Calculated properties

When the Ga–Mo complex (Ga_In–Mo_In) in bixbyite diindium trioxide (charge +1, spin 1, on the In site with 6 O at a mean 2.18 Å and the In site with 6 O at a mean 2.19 Å, about C1 symmetry, nucleus: In with 6 O at 2.16 to 2.27 Å, 3.38 Å from the atom with the most spin) is calculated with PBEsol on HSE06 geometries (remark: not a gapped ground state in this method), the CQ(¹¹⁵In) is 173 MHz and the Voronoi atomic spin population ρ is 0.018 electrons.